Computed values

[optB88-vdW//r²SCAN+rVV10] amorphous WO3 with 4.1 OH/nm² (model of the native oxide on W), reaction [C4H9O3P]H* + MoCl5 → [C4H9O3P]MoCl4* + HCl at a full inhibitor layer of butylphosphonic acid (bound by BuPO3H2 + OH* → PC4H10O3* + H2O; 1.4 per nm²), 1.46 nm² of surface per supercell (remark: not checked against measurements; a chelated product may be lower; one patch of a glass that a learned potential made): reaction energy from the separated reactants to the separated products = 0.27 eV